harmonic transition-state theory on r²SCAN+rVV10//rev-vdW-DF2 run on reaction Ir(CH2CHCHCH2)(Cp)* → Ir(Cp)* + CH2CHCHCH2* on Ir(111) (remark: the same calculation in rev-vdW-DF2 missed its lab check on barriers; only an estimate, as no saddle converged) finished: decadic logarithm of the forward rate coefficient in s⁻¹ at 200 °C = 9.0, decadic logarithm of the forward rate coefficient in s⁻¹ at 300 °C = 9.6, decadic logarithm of the forward rate coefficient in s⁻¹ at 400 °C = 10.0, log10 of the reverse rate constant in s⁻¹ at 300 °C, per site at unit coverages = -20.3, log10 of the reaction probability per incident gas molecule at 300 °C = 0.0